Computed values

[DFT-r2SCAN] ScFe6Al6 (Immm, no. 71): shear modulus = 89.0 GPa, Young's modulus = 217 GPa, Poisson ratio = 0.22, density = 5.04 g/cm³, hydrostatic bulk modulus = 128 GPa, universal anisotropy index = 0.88
[DFT-r2SCAN] skutterudite SrPt4Ge12: shear modulus = 15.8 GPa, Young's modulus = 45.4 GPa, Poisson ratio = 0.43, density = 8.83 g/cm³, hydrostatic bulk modulus = 111 GPa, universal anisotropy index = 3.0
[r²SCAN+rVV10] ordered CdTe0.5Se0.5 (P-4m2, no. 115): shear modulus = 13.8 GPa, Young's modulus = 37.7 GPa, Poisson ratio = 0.37, density = 5.71 g/cm³, hydrostatic bulk modulus = 47.9 GPa, universal anisotropy index = 1.1
[r²SCAN+rVV10] CsLi2Cl3 (Pbcn, no. 60): shear modulus = 9.1 GPa, Young's modulus = 23.9 GPa, Poisson ratio = 0.31, density = 2.78 g/cm³, hydrostatic bulk modulus = 21.0 GPa, universal anisotropy index = 1.1
[DFT-r2SCAN] NbMn3Ga2C2 (P3m1, no. 156): shear modulus = 98.8 GPa, Young's modulus = 242 GPa, Poisson ratio = 0.23, density = 7.10 g/cm³, hydrostatic bulk modulus = 147 GPa, universal anisotropy index = 0.05
[r²SCAN+U] MgTi8O16 (P1): shear modulus = 62.3 GPa, Young's modulus = 166 GPa, Poisson ratio = 0.33, density = 3.99 g/cm³, hydrostatic bulk modulus = 164 GPa, universal anisotropy index = 1.1
[DFT-r2SCAN] Ca3ScIn4 (P4/mmm, no. 123): shear modulus = 25.2 GPa, Young's modulus = 63.5 GPa, Poisson ratio = 0.26, density = 4.87 g/cm³, hydrostatic bulk modulus = 44.1 GPa, universal anisotropy index = 2.9
[DFT-r2SCAN] Mg2Pd3P2 (C2/m): shear modulus = 36.7 GPa, Young's modulus = 99.7 GPa, Poisson ratio = 0.36, density = 6.45 g/cm³, hydrostatic bulk modulus = 113 GPa, universal anisotropy index = 0.84